DFT results

crystal, case, functional, remark, Gibbs free energy change from the separated reactants to the fourth intermediate (an adduct) at 25 °C [kJ mol⁻¹], ΔG of the product complex vs. separated reactants (25 °C) [kJ mol⁻¹]
Si–N bond-breaking reaction between HF and Si(NH2)2F-NHSiH3 (silicon nitride in the cluster approximation) under aqueous conditions, "2 further explicit waters, etchant at 1 mol/L, associative path", PBE0-D3(BJ)/SMD//B3LYP-D4, this method missed its lab check, -39.4, -97.7